First-principles data

According to rev-vdW-DF2, an ordered monolayer of the amine C8H19N (R-NH2 → RNH2*, R = octyl) on bare Co(0001) (3.81 molecules per nm², 1 per cell) (remark: not checked against measurements; uncertain by about 0.2 μB) has a coating-induced spin moment change of the ferromagnetic slab of -0.2 μB per molecule.